Calculated properties

Task: estimate the HSE06 ΔSCF on r2SCAN+rVV10 geometries result for a C atom (in C4H8O; bonded to 2 H and 2 C; one of 2 alike) of reacted butanal (turned into C5H11O (with CH3 from the slab, on Si)) on trimethylsilylated α-cristobalite SiO<sub>2</sub>(101) (2.4 OSiMe3/nm², 2.4 OH/nm²) (surface coverage 0.61 nm⁻²) (remark: not checked against measurements; one of several forms of this termination; other products may be lower).
Answer: core-level C 1s binding-energy shift (relative to C bonded to 2 H and 2 C in gaseous butanal, a mean over 2 such atoms) -1.35 eV

Q: What does PBEsol ΔSCF on r2SCAN+rVV10 geometries give for a C atom (bonded to 3 H and C; one of 2 alike) of intact adsorbed acetylacetone (enol) on hydroxylated monoclinic HfO2(-111), with 2.3 terminal OH and 2.3 bridging OH per nm² (coverage 0.76 per nm²) (remark: not checked against measurements; at best metastable, as a reacted form is lower; a bond of the surface opens)?
A: The ΔBE(C 1s) relative to the C bonded to 3 H and C in gaseous acacH, average of 2 such atoms is -1.39 eV.